Simulation summary

Ca2 Se4 Si1 in P2<sub>1</sub>/m by revTPSS (remark: doubtful: it includes the strain energy of another functional's geometry) => formation energy -1.39 eV per atom
VZn in P4/nmm by MACE-MPA-0 (machine-learned potential) => lowest optical phonon at the zone centre (negative if imaginary) 79.15 cm⁻¹
Rh1 Ta1 in Pm-3m by HSE06 => density of states within about 0.2 eV of the Fermi level 1.020 states/eV per atom, mean Fermi velocity 5.610 10⁵ m/s
Fe1 O6 Pb2 Sn1 in R-3, R-3 order with 0% unlike pairs by PET-OMat-S (machine-learned potential) (remark: doubtful: it includes the strain energy of another functional's geometry) => energy relative to the R3 order -4.887 meV/atom
Cd6 Mg1 Te7 in R3m, on the lattice of MgZn6Te7 by r2SCAN => mean distance to the nearest neighbour 2.664 Å, mean distance from the Cd site to its 4 nearest neighbours 2.677 Å
C20H14F4O4 in P-1 by MN15-L => calculated band gap 2.78 eV
Ba1 Mo1 O6 W1 in P-31m by r2SCAN (remark: doubtful: a missing or small moment may come from starting with too little spin, or none) => spin polarisation near the Fermi level 37.41 %
Pd3Tl2SeS in R3m by HSE06 => volume 20.6 Å³ per atom
Al3 Cu1 Li1 Ni1 Y3 in P-62c by r2SCAN => lattice constant a 7.029 Å, lattice constant c 8.164 Å, density 4.533 g/cm³, mean distance to the nearest neighbour 2.719 Å, shortest distance from Cu to its first shell of neighbours 2.777 Å, longest distance from Cu to its first shell of neighbours 2.954 Å
Hf4TiMo in Amm2, at 4 GPa by OFR2 => density of states within about 0.2 eV of the Fermi level 1.145 states/eV per atom
Bi1 Cl6 Co1 Rb1 in P312, spins ferromagnetic by LDA => largest spin moment on one atom 2.380 μB
zircon ScVO<sub>4</sub>, -3.6% uniaxial strain along [001] by HSE06+BSE => binding energy of the lowest direct exciton 0.552 eV, reflectance at 589 nm 15.31 %, refractive index at 589 nm 2.286
CH4N2Se in Pmc21, on the lattice of CH4N2S by HSE06+D3 => mean distance to the nearest neighbour 1.159 Å, mean distance from the Se site to its first shell of neighbours 1.863 Å
Au2 Hg1 S3 Se1 Si1 in Cm, on the lattice of Ag2HgSiS3Se by PBEsol => mean distance to the nearest neighbour 2.273 Å
As4TeO7 in P-1 by rev-vdW-DF2 => formation energy -1.01 eV per atom
As2 O1 Pb4 in I4mm by PBEsol => volume 25.4 Å³ per atom
Hf3Zr2TaN6 in P3m1 by PET-OMAD-S (machine-learned potential) => bulk modulus 252 GPa
Pt1 Se4 Te1 in C2/m by rVV10 => lowest optical phonon at the zone centre (negative if imaginary) 67.25 cm⁻¹
Cu4 Pd5 in I4/mmm, -2% biaxial strain in the (100) plane by r2SCAN => calculated band gap 0.00 eV
Al1 B2 Ga2 P5 in R3m, -2% uniaxial strain along [0001] by HSE06 => calculated smallest direct gap 1.566 eV
F6 K2 W1 in P-62m by r2SCAN => density of states within about 0.2 eV of the Fermi level 0.989 states/eV per atom
Cu1 Dy1 Pb1 in F-43m by HISS => calculated band gap 0.00 eV
RbBr in R3m by r²SCAN+D3(BJ)-ATM => hole mass (harmonic mean over directions) 1.593 m_e
Co7 Sn1 in Fm-3m by PBEsol => net magnetic moment 1.23 μB per atom